DFT results

Task: estimate the HSE result for Ti substituting for In near the a-HfO2/a-In2O3 interface (d_int = 3.0 Å (in a-In2O3, from interface #1)) (remark: one site in one model; a metastable level; the glass itself may hold the carrier; this method missed its lab check).
Answer: (+3/+2) charge transition level above the VBM of amorphous In2O3 1.94 eV and (+2/+1) charge transition level above the VBM of amorphous In2O3 0.92 eV